Computed values

Formula  Symmetry  Functional  Volume [Å3/atom]
Pb4SnTe5  C2/m, no. 12  PBEsol  33
Ba2SnPbO6  I4/m, no. 87  PBEsol  15